Computed values

TaNb5As3P3 in Imm2, neutral P-on-As antisite (site 3 of 3), 48-atom cell by vdW-DF2 -> D(E) averaged from about 0.4 eV below to about 0.4 eV above EF 0.290 states/eV per atom
tetragonal CuSiP2 in #122 by WC -> D(E) averaged from about 0.4 eV below to about 0.4 eV above EF 0.483 states/eV per atom
tetragonal NbNi9Cu2 in #123, Mo substitutional on Nb (MoNb), 1/4 substitution by PBEsol -> D(E) averaged from about 0.4 eV below to about 0.4 eV above EF 1.175 states/eV per atom, spin polarisation in the vicinity of the Fermi level -34.22 %, M_tot per cell 10.68 μ_B, maximum spin magnetic moment on a single atom 0.559 μ_B
monoclinic Hf3CuZn8 in #8 by r2SCAN -> D(E) averaged from about 0.4 eV below to about 0.4 eV above EF 0.570 states/eV per atom